Compound & Symmetry & Functional & Resistivity ρ at 300 K [μΩ-cm] & observed \\
\hline
perovskite LiNiH$_3$ & - & DFT-r2SCAN & 3.6 & - \\
C40 TaGe$_2$ & - & PBEsol + spin-orbit coupling & 40.0 & resistivity 35 μΩ cm (CrSi2 type, 298 K) \\
L12 Cu$_3$Ag & - & DFT-r2SCAN & 2.5 & - \\
Sc$_3$As$_2$S & P$\bar{3}$m1 & DFT-r2SCAN & 19.0 & - \\
LiN & Immm & DFT-r2SCAN & 22.0 & - \\
A15 Nb3Pt & Pm-3n & PBEsol + spin-orbit coupling & 280.0 & - \\
BaNi$_2$Si & Pmmn & DFT-r2SCAN & 18.0 & - \\
MgRh4Ga3 & R-3m & DFT-r2SCAN & 4.4 & - \\
Y3Rh3Ga8 & Immm & DFT-r2SCAN & 61.0 & - \\
ScRuRhIn & Pmmm & DFT-r2SCAN & 8.6 & - \\
Ni$_3$PdSi$_4$ & P2$_1$/m & DFT-r2SCAN & 14.0 & - \\
Au$_5$Sn & R32 & DFT-r2SCAN & 16.0 & - \\